First-principles data

crystal; theory; remark; adsorption energy relative to the free atom (negative = bound) [eV]
single Pb adatom on F-terminated Si(111) (one F per surface Si atom); rev-vdW-DF2; "the same calculation in r2SCAN+rVV10 missed its lab check on metal adatoms; the adatom is metastable, as it's lower once it enters or rearranges the surface; an idealized termination"; -1.234
lone W adatom on biaxially stretched graphene (1.5% tensile strain); rev-vdW-DF2; "the same calculation in r2SCAN+rVV10 missed its lab check on metal adatoms; relaxed in another spin state, of nearly the same energy; functionals disagree on its spin"; -0.940